Calculated properties

Formula & Symmetry & System & observed & Theory & Remark & E_vac − E_VBM [eV] \\
\hline
CdI4Mg & - & freestanding sheet & - & DFT-PBEsol & - & 6.29 \\
Hg2S5Zn3(11-20) surface & R3m & 3.9 Å film & - & DFT-PBEsol & - & 5.85 \\
AsGa(110) surface & - & 10.0 Å film & ionisation energy 5.5 eV (zinc blende, single crystal, (110) face, cleaved in UHV) & revTPSS & - & 4.94 \\
Ag3Br2I & I4/mmm & (110) surface, 11.6 Å film & - & DFT-PBEsol & - & 5.27 \\
Ga4Te2SeS & - & sheet & - & PBEsol+D3 & doubtful & 5.58 \\
In2SSe & R3m & freestanding sheet, 2 layers & - & PBE0@PBE & doubtful & 6.80 \\
Br2NbS2 & P-1 & freestanding sheet, 1 layer & - & DFT (LDA) & - & 5.76 \\
alpha-GaGeTe & - & freestanding sheet, 2 layers & - & PBE+D2 & - & 4.66 \\
Ge2SSe & - & neutral V_Se defect in a sheet, 32-atom cell & - & HSE06@PBE & - & 4.61 \\
alpha-PbO2-type O2Sn(001) surface & Pbcn & 7.9 Å film & O2Sn (P42/mnm): ionisation energy 8.6 eV & DFT (LDA) & - & 7.64 \\
Ga4S3Se & Cm & freestanding sheet, 2 layers & - & rev-vdW-DF2 & doubtful & 6.07 \\
BiSbTe3 & R3m & freestanding sheet, 2 layers & - & r2SCAN+rVV10 & doubtful & 5.00 \\
1T-SSeSn & - & freestanding sheet, 3 layers & - & HSEsol & doubtful & 6.91 \\
β-Si3N4 & P63/m & (0001) surface, 5.8 Å film & - & DFT (LDA) & - & 6.35 \\
STeW & Cm & freestanding sheet, 1 layer & - & r2SCAN+D3(BJ)-ATM & doubtful & 5.38 \\
HfPtSe3Te & Pm & freestanding sheet, 2 layers & - & r2SCAN+rVV10 & doubtful & 4.72 \\
Sb2Se3 & - & sheet & - & optB88-vdW & - & 5.70 \\
4H-Ge(10-10) surface & - & 3.5 Å film, hydrogen-capped & - & DFT-r2SCAN & - & 4.99 \\
Al2NP(11-20) surface & R3m & 8.6 Å film & - & DFT-PBEsol & - & 4.99 \\
Ge2S3Se3Sn & P31m & freestanding sheet, 3 layers & - & r2SCAN+rVV10 & doubtful & 5.67 \\
C2SiTi(11-20) surface & R3m & 9.6 Å film & - & LAK & - & 4.43 \\
CsI3(001) surface & Pnma & 5.2 Å film & - & HSE06@PBE & - & 6.67 \\
CNa4O6Zr(100) surface & C2 & 14.0 Å film & - & DFT-PBE & - & 4.42 \\
2H-Te2W & - & freestanding sheet, 1 layer & - & PBE+rVV10L & - & 4.73 \\